| compound | symmetry | system | theory | result |
|---|---|---|---|---|
| NaBa<sub>2</sub>H<sub>5</sub> | Cccm | element: H, temperature: 600, vacancies: 2 | PET-MAD, by classical dynamics | log₁₀ of the hydrogen self-diffusion coefficient (or its upper limit) from molecular dynamics with a universal machine-learning potential at 600 K with 2% of H sites vacant -5.26 cm²/s; log σ<sub>ion</sub> (or upper bound) for H from uMLIP MD at T = 600 K and 2% H-site vacancy concentration -0.01 S/cm |
| LiMgH<sub>3</sub> | R3c | element: H, temperature: 600, vacancies: 2 | PET-MAD, by classical dynamics | log₁₀ of the hydrogen self-diffusion coefficient (or its upper limit) from molecular dynamics with a universal machine-learning potential at 600 K with 2% of H sites vacant -6.23 cm²/s; log σ<sub>ion</sub> (or upper bound) for H from uMLIP MD at T = 600 K and 2% H-site vacancy concentration -0.97 S/cm; Arrhenius activation energy of hydrogen diffusivity with 2% of hydrogen sites unoccupied from MD simulations using a foundation potential 0.31 eV |